Computed values

We ran DFT (PBEsol) on hexagonal Al3PdZr3Ge2 (#189) (remark: without LO-TO splitting) and found that its ω_max(Γ) is 347 cm^-1.